* Si(110) with adsorbed H covering the rest of the surface, band of the Si-Si stretch of SiH3 bonded to Si (mixed with the motion of the slab's own bonds; Si-Si stretch of SiH2 bonded to two Si; one mode per cell) at the reacting site after the step Si2H6(g) → Si2H5* + H* (at two bonded surface atoms (bare Si and bare Si)), 1.3 nm² cell: r2SCAN+rVV10 (remark: the product may have lower forms; less sure, as it couples to atoms that were held) ω_harm 382 cm⁻¹, harmonic wavenumber ν̃ of the deuterated analogue (D instead of H) 339 cm⁻¹